With DFT-LDA, we obtain for orthorhombic Mn-Fe-Pt-Ni compound MnFePtNi (space group Imm2) a net magnetic moment of 0.00 μB/atom. Calculations on tetragonal V-Fe compound VFe (space group P4/mmm) with v2-sregTM (remark: doubtful) yield a net magnetic moment of 0.43 μB/atom. Experimentally, VFe (CuZn type, Pm-3m) has a saturation moment per atom of 0.49 μB (0 K, ordered state). With HSE06 hybrid DFT, we obtain for CsCl-type MnPd (-1% biaxial strain in the (111) plane) (remark: not the ground state) a net magnetic moment of 2.43 μB/atom. With HSE06 hybrid DFT, we obtain for tetragonal Ti-Rh-Co-Ga compound TiRhCoGa (space group I-4m2) a net magnetic moment of 0.00 μB/atom. With r2SCAN meta-GGA, we obtain for trigonal BaBe2NiB2O6F2 (space group P-3) a net magnetic moment of 0.14 μB/atom. Calculations on hexagonal MnRuGe (manganese ruthenium germanide) (space group P63/mmc) (on the lattice of MnCoGe) with r2SCAN meta-GGA yield a net magnetic moment of 1.19 μB/atom. Calculations on tetragonal Fe-Ag-In compound Fe2AgIn3 (space group P4/mmm) with DFT-LDA yield a net magnetic moment of 0.65 μB/atom. Calculations on γ-MnS (at 6 GPa) with HSE12s (remark: not the ground state) yield a net magnetic moment of 1.50 μB/atom. Calculations on orthorhombic MnPtBi2O8 (manganese platinum bismuth oxide) (space group Cmmm) with HSE06 hybrid DFT yield a net magnetic moment of 0.30 μB/atom. Calculations on V5MnFe4 (space group P4/mmm) with DFT (PBEsol) yield a net magnetic moment of 0.29 μB/atom. With r2SCAN meta-GGA, we obtain for tetragonal Fe-Ni-Cu compound Fe2Ni3Cu (space group P4/mmm) (-1.5% biaxial strain in the (110) plane) a net magnetic moment of 1.22 μB/atom. Calculations on cubic Be-Fe compound Be5Fe (space group F-43m) (-1.5% uniaxial strain along [001]) with TM yield a net magnetic moment of 0.26 μB/atom. Calculations on Cr4AgHgSe8 (space group F-43m) with HSE06 hybrid DFT yield a net magnetic moment of 0.80 μB/atom. Calculations on α-NiMoO4 (space group C2/m) (+2.4% biaxial strain in the (100) plane, other dimensions held) with HSE06 hybrid DFT yield a net magnetic moment of 0.33 μB/atom. With HSE06 hybrid DFT, we obtain for LaNiO6Br (space group P312) (spins parallel) a net magnetic moment of 0.22 μB/atom. With r2SCAN meta-GGA, we obtain for tetragonal Y-Mn-Ga compound YMn2Ga2 (space group P4/nmm) a net magnetic moment of 1.44 μB/atom.